Simulation summary

[GGA-PBEsol] a (100) superlattice of rutile TiO2 and SnO2, 3 and 3 cation planes in turn, stress-free, space group P2, the ideal rutile cell's axes (remark: not checked against measurements; undoped rutile TiO2 comes out much too soft): mean polar off-centring of titanium along the a axis = 0.000 Å, mean Ti polar displacement ⟨ub⟩ = 0.000 Å, c component of the average Ti polar displacement = 0.186 Å
[HSE] cubic boron phosphide, hydrogen at an interstitial site (H_{i}), charge state -1 (remark: from a small supercell, whose images affect the defect strongly): H self-force constant (same in all directions) = 4.6 eV/Å²